Simulation summary

rubidium tetrabromozincate (space group P2$_{1}$/m) | r2SCAN meta-GGA | hole self-trapping energy 0.76 eV | position of the hole polaron level relative to the valence band edge 2.27 eV
Zn$_{2}$(NH$_{2}$)F$_{3}$ (space group C2) | r2SCAN meta-GGA | hole self-trapping energy 1.46 eV | position of the hole polaron level relative to the valence band edge 3.39 eV
rubidium fluoride (space group Pm$\bar{3}$m) | r2SCAN meta-GGA | hole self-trapping energy 1.31 eV | position of the hole polaron level relative to the valence band edge 4.04 eV | hole polaron hopping barrier 0.33 eV
strontium lanthanum aluminate (space group I4mm) | r2SCAN meta-GGA | hole self-trapping energy 0.41 eV | position of the hole polaron level relative to the valence band edge 1.34 eV
wadsleyite (Mg2SiO4) (space group Imma) | r2SCAN meta-GGA | hole self-trapping energy 1.04 eV | position of the hole polaron level relative to the valence band edge 2.48 eV
BeAlB$_{3}$O$_{7}$ (space group C222$_{1}$) | r2SCAN meta-GGA | hole self-trapping energy 0.51 eV | position of the hole polaron level relative to the valence band edge 1.82 eV
ScIn$_{3}$O$_{6}$ (space group R$\bar{3}$) | r2SCAN meta-GGA | hole self-trapping energy 0.46 eV | position of the hole polaron level relative to the valence band edge 1.35 eV
gallium monoxide (space group Pbca) | r2SCAN meta-GGA (remark: no self-trapped carrier was found) | hole self-trapping energy 0.00 eV
K$_{19}$BaO(CN$_{2}$)$_{8}$F$_{3}$ (space group C2) | r²SCAN+rVV10 | hole self-trapping energy 1.02 eV | position of the hole polaron level relative to the valence band edge 2.08 eV
cubic perovskite strontium germanate | r2SCAN meta-GGA | hole self-trapping energy 0.19 eV | position of the hole polaron level relative to the valence band edge 1.05 eV
Rb$_{2}$CeO$_{3}$ (space group C2/m) | r2SCAN meta-GGA | hole self-trapping energy 0.63 eV | position of the hole polaron level relative to the valence band edge 1.83 eV
Na$_{16}$Si$_{7}$O$_{20}$(O$_{2}$)$_{2}$ (space group P1) | r2SCAN meta-GGA | hole self-trapping energy 1.57 eV | position of the hole polaron level relative to the valence band edge 3.20 eV
Rb3NbO4 (space group Pnma) | r2SCAN meta-GGA | hole self-trapping energy 0.63 eV | position of the hole polaron level relative to the valence band edge 1.52 eV
RbPaO3 (space group Pm-3m) | r2SCAN meta-GGA (remark: no self-trapped carrier was found) | hole self-trapping energy 0.00 eV
potassium hydrosulfide (space group P2$_{1}$/m) | r2SCAN meta-GGA | hole self-trapping energy 0.59 eV | position of the hole polaron level relative to the valence band edge 2.42 eV
Mg$_{2}$Ti$_{3}$O$_{8}$ (space group P4$_{3}$32) | r2SCAN meta-GGA | hole self-trapping energy 0.80 eV | position of the hole polaron level relative to the valence band edge 2.13 eV